Task: estimate the BEEF-vdW on rev-vdW-DF2 geometries result for an ordered monolayer of the thiol C12H23F3S (R-SH → RS* + ½ H2, R = 12,12,12-trifluorododecyl) on Ag(111) (clean surface) (3.47 molecules per nm², 1 per cell) (remark: not checked against measurements).
Answer: work function of the surface without the monolayer 4.68 eV

Q: What does rev-vdW-DF2 give for an ordered monolayer of the phosphonic acid C6H2F5O3P (R-PO(OH)2 → RPO3H* + ½ H2, R = pentafluorophenyl) on bare Al(111) (3.63 molecules per nm², 2 per cell) (remark: not checked against measurements)?
A: The work function of the surface without the monolayer is 4.24 eV.